Simulation summary

crystal; symmetry; system; method; spacing of the P-P neighbours stretched most by the load at 0% strain in tension [Å]; spacing of the P-P neighbours stretched most by the load at 1% strain in tension [Å]; spacing of the P-P neighbours stretched most by the load at 2.5% strain in tension [Å]; spacing of the P-P neighbours stretched most by the load at 5% strain in tension [Å]; spacing of the P-P neighbours stretched most by the load at 7.5% strain in tension [Å]; spacing of the P-P neighbours stretched most by the load at 10% strain in tension [Å]
elemental phosphorus; Cmce; black-phosphorus-type structure, axes a < c < b, in tension along [001], other stresses relaxed; r²SCAN+rVV10; 2.249; 2.251; 2.253; 2.258; 2.263; 2.269